{"formula": "Nd₂W₂O₇(TeO₃)₂", "sg": "P1̄", "xc": "DFT-r2SCAN", "ε(0)": 14.0}
{"formula": "LaAu₃", "sg": "P6₃/mmc", "xc": "r2SCAN+rVV10", "net magnetization [μ_B/atom]": 0.00}
{"formula": "Pb₂LuSbO₆", "sg": "C2/c", "xc": "DFT-r2SCAN", "volume [Å3/atom]": 14.1}
{"formula": "Sr4Bi2O", "sg": "I4mm", "xc": "r2SCAN with spin-orbit coupling", "r2SCAN spin splitting at the valence band maximum [meV]": 0.000, "r2SCAN Rashba coefficient αR at the valence band maximum [eV Å]": 0.01, "r2SCAN spin splitting at the conduction band minimum [meV]": 0.000, "Rashba coupling strength αR at the bottom of the conduction band in r2SCAN [eV Å]": 0.00, "valley splitting energy at the top of the valence band with the r2SCAN meta-GGA [meV]": 0.000}
{"formula": "Sr₂RhH₆", "sg": "Fm3̄m", "xc": "DFT-r2SCAN", "logarithmically averaged phonon energy ħω_log [meV]": 49.7, "electron–phonon coupling constant times mean square phonon energy in r2SCAN [meV²]": 2492}
{"formula": "KMoO3F", "sg": "P-6m2", "xc": "DFT-HSE06", "ΔEf [eV atom⁻¹]": -2.14}
{"formula": "Na3TaO4", "sg": "C2/m", "xc": "DFT-HSE06", "volume [Å3/atom]": 12.3}
{"formula": "Zr₂Si₂AsTe", "sg": "P4mm", "xc": "r2SCAN+rVV10", "spectral bandwidth of optical hyperbolicity [eV]": 0.00, "CIELAB chroma": 3, "color coordinate L*": 76, "red–green coordinate a*": 3, "b* component in CIE L*a*b* color space": 0.00, "smallest principal value of ħω_p [eV]": 2.21}
{"formula": "SbAsI₃Br₃", "sg": "R3", "xc": "r2SCAN+rVV10", "volume [Å3/atom]": 37.3}
{"formula": "YSiTe₃", "sg": "R3̄", "xc": "optB86b-vdW", "density [g/cc]": 5.09, "formation energy with respect to competing phases [meV/atom]": 15}
{"formula": "CaRu₂As₂", "sg": "I4/mmm", "xc": "DFT-r2SCAN", "ΔEf [eV atom⁻¹]": -0.74}
{"formula": "MoTe₂", "sg": "R3m", "xc": "HSE06+D3", "computed energy band gap [eV]": 0.92, "expt.": "MoTe2 (phase not stated): band gap 1.0 eV (layer-type structure)"}
{"formula": "La₂CoGaO₆", "sg": "R3̄", "case": "temperature: 300", "xc": "Boltzmann equation in PET-MAD, on a structure that the potential relaxed and DFT didn't", "proportion of lattice thermal conductivity due to interband phonon tunnelling at 300 K (Boltzmann transport, machine-learned interatomic potential) [%]": 19, "fraction of the scattering of heat-carrying phonons arising from four-phonon (4ph) processes at 300 K in a Boltzmann transport calculation with a machine learning interatomic potential (MLIP) [%]": 14, "thermal-conductivity-weighted median phonon mean free path at 300 K from the BTE with a machine-learning interatomic potential [nm]": 2.3}
{"formula": "Mg₄GeS₅", "sg": "I4", "xc": "DFT-r2SCAN", "net magnetization [μ_B/atom]": 0.00}
{"formula": "TiSnO₄", "sg": "Pnc2", "xc": "DFT-r2SCAN", "volume [Å3/atom]": 11.1}
{"formula": "Cu₂WSe₄", "sg": "P4̄2m", "xc": "r2SCAN+rVV10", "volume [Å3/atom]": 23.9}